First-principles data

compound; space group; case; theory; remark; result
antifluorite Li2S; Fm-3m; (110) surface, 8.0 Å film; HSE06@PBE; -; E_vac − E_VBM 6.1 eV
Ga5PAs4; #119; -; GGA-PBEsol; -; bulk modulus K 72 GPa
Sn3Se4; C2/m; -; SevenNet-0 (machine-learned potential); -; formation energy -0.4 eV atom⁻¹
(001)-oriented Rh2Ta surface; #63; film 5.8 angstroms in thickness; HSE; -; D(E) averaged from about 0.2 eV below to about 0.2 eV above EF 0.556 states/eV per atom
Pt7Al; Fm-3m; neutral Pt vacancy (next to 12 Pt), 32-atom cell; HSE; -; D(E) averaged from about 0.4 eV below to about 0.4 eV above EF 0.757 states/eV per atom
SrPd3Si; C2/m; Pt substituting for Pd (12-fold site), 1 in 18; OFR2; -; D(E) averaged from about 0.4 eV below to about 0.4 eV above EF 0.397 states/eV per atom
Ga7InP6As2; #8; Al replacing Ga (Al_Ga) (site 4 of 7), 14.3% Al doping; HSE; -; "calculated largest spacing between adjacent energy levels near the Fermi level 2.007 eV; calculated gap between the highest occupied and lowest unoccupied levels 2.007 eV"
A15 PtTi3; -; Si replacing Pt (Si_Pt), 1/8 substitution; r²SCAN; -; "lattice parameter along the a axis 5.020 Å; average distance from the impurity site to the 12 nearest atoms 2.821 Å; volume change per atom -0.170 %"
Co3Ti; #194; -; r²SCAN+rVV10; doubtful; "D(E) averaged from about 0.4 eV below to about 0.4 eV above EF 0.816 states/eV per atom; spin polarization ratio near the Fermi energy -83.06 %; largest on-site spin moment 1.358 μ_B"
BiLa2S; #166; Se replacing S (Se_S), 14.3% Se doping; HSE; -; D(E) averaged from about 0.4 eV below to about 0.4 eV above EF 0.371 states/eV per atom
(110)-oriented Pb3SSeTe surface; #12; film 12.4 angstroms in thickness; optB86b-vdW; doubtful: it includes the strain energy of another functional's geometry; surface energy σ 0.4 J/m2
(11-20)-oriented Sc2YN surface; #166; film 8.1 angstroms in thickness; SevenNet-0 (machine-learned potential); -; surface energy σ 1.0 J/m2
NaHgF3; R3c; (11-20) surface, 5.9 Å film; HSE; -; "avg. NN distance rNN 2.162 Å; distance between the top and bottom atomic planes of the slab 4.831 Å; closest atom–atom distance 2.028 Å"
CrCoTe2Br2; P-1; -; optB88-vdW; -; net magnetization 0.5 μB per atom
Ag2TeS2Se; #9; Po replacing Te (Po_Te), 1/8 substitution; LDA; doubtful: it includes the strain energy of another functional's geometry; ΔE_sub 0.0 eV
scandium orthoarsenate (ScAsO4); #14; -; LAK; -; atomic volume 11 Å³/atom